First-principles data

Formula & Symmetry & System & Method & Result \\
\hline
zinc blende HgSe & No. 216 & +1.5% (001) biaxial strain, out-of-plane dimension fixed & PET-OMAD-S (machine-learned potential) & energy relative to the unstrained cell 4.012 meV/atom; mean in-plane stress, positive in tension 1.447 GPa \\
Ti3V2N5 & Immm & -1.5% uniaxial strain along [100] & GFN1-xTB (tight binding) & energy relative to the unstrained cell 1.307 meV/atom; uniaxial stress, positive in tension -3.803 GPa \\